Computed values

formula & symmetry & case & functional & result \\
\hline
In2Te5 & No. 12 & - & HSE06 & calculated layer band gap 1.79 eV \\
NiCo2S4 & Fd-3m & (110) surface, ending in S over Co & r2SCAN & work function 5.33 eV \\
δ1-MoN (10-10) surface & - & Mo termination above N and, on the other side, N termination above Mo & r2SCAN & mean surface energy 1.72 J/m²; mean tensile surface stress averaged over directions 4.2 N/m \\
BaSi2P2 & P42mc & C on P's site, in the growth that favours it most & r²SCAN with HSE06 band edges & formation energy with Fermi level in mid gap 2.50 eV \\